DFT results

| Crystal | Space group | Functional | Result |
|---|---|---|---|
| Ti3Fe2Ga | P4/mmm | MACE-MPA-0 (machine-learned potential) | G_H 61.62 GPa; E_VRH 162.7 GPa; stiffness matrix element C11 235.6 GPa; stiffness matrix element C12 85.06 GPa; stiffness matrix element C13 128.0 GPa; stiffness matrix element C33 201.5 GPa |
| Zn2Hg2SSe3 | P3m1 | Stillinger-Weber (force field) | G_H 25.30 GPa; E_VRH 67.11 GPa; stiffness matrix element C11 105.0 GPa; stiffness matrix element C12 49.70 GPa; stiffness matrix element C13 43.03 GPa; stiffness matrix element C33 99.30 GPa |
| AgCu2Al4 | I4/mmm | MACE-MPA-0 (machine-learned potential) | G_H 14.61 GPa; E_VRH 41.54 GPa; stiffness matrix element C11 88.73 GPa; stiffness matrix element C12 87.94 GPa; stiffness matrix element C13 81.34 GPa; stiffness matrix element C33 126.4 GPa |
| Sc2GeSe4 | Fd-3m | PET-MAD-S 1.6 (machine-learned potential) | G_H 12.47 GPa; E_VRH 34.68 GPa; stiffness matrix element C11 73.99 GPa; stiffness matrix element C12 42.25 GPa; stiffness matrix element C44 10.61 GPa; Poisson's ratio from the Hill-averaged bulk and shear moduli 0.391 |